DFT results

MACE-MPA-0 (machine-learned potential) gives AlLiSe4Zn2 in I-42m, no. 121 a shear modulus (VRH average) of 23.32 GPa, an E_VRH of 60.28 GPa, an elastic modulus C11 of 66.53 GPa, an elastic modulus C12 of 36.44 GPa, an elastic modulus C13 of 40.30 GPa and an elastic modulus C33 of 69.25 GPa. DFT-HSE06 predicts that ordered W0.5Mo0.5Si0.5Ge1.5 in Cm, no. 8 (uniaxial strain ε = +0.5% along [100]) has an electronic DOS in a window of about ±0.2 eV centered on the Fermi energy of 0.077 states/eV per atom, a total energy per atom referenced to zero strain of 0.475 meV atom⁻¹ and a σ_uniaxial (tensile > 0) of 2.106 GPa. DFT-PBEsol predicts that HfN4TaTi2 in Cmmm, no. 65 has a V/N of 10.2 Å^3/atom. DFT-HSE06 predicts that NbMoSi in Fmmm has an electronic DOS in a window of about ±0.2 eV centered on the Fermi energy of 0.641 states/eV per atom.